First-principles data

We ran r2SCAN+SOC on Sb_Ta (site 4 of 4) in a sheet of Ta4WSe10 (1 in 8) and found that its E_vac − E_F is 5.42 eV.
When In2Ga2Al3Sb7 (P1) is calculated with r2SCAN, the length of lattice vector a is 4.433 Å, the cell length b is 7.670 Å and the c-axis length is 13.31 Å.
When V_Al^{×} (14-fold site) in Fe2PtAl3 (P4/mmm) (24-atom cell) is calculated with PBEsol, the average outward displacement of the defect's nearest neighbors is -0.050 Å and the maximum displacement of a host atom from its unrelaxed position is 0.232 Å.
When As substituting for Ag in AgAlTe2 (I-42d) (1 in 8) is calculated with r2SCAN+D3(BJ)-ATM (remark: doubtful: it includes the strain energy of another functional's geometry), the substitution energy is 2.06 eV.
When the LaHS2(010) surface (P2_1/m) (13.2 Å film) is calculated with HSEsol, the electron affinity χ is 2.55 eV.
We ran PBEsol on the (100) surface of BaSrBiF2 (I4mm) (6.2 Å film) and found that its γ_surf is 0.55 J/m².
When V_In^{×} (site 1 of 3) in In2GaP3 (Pmm2) (24-atom cell, from the pure elements) is calculated with PET-OMat-S (machine-learned potential), the formation energy E_f is 3.95 eV.
We ran HSE06 on Vac_O^{×} (1-fold site) in CdVO3 (Pnma) (40-atom cell, from the pure elements) and found that its formation energy E_f is 4.76 eV.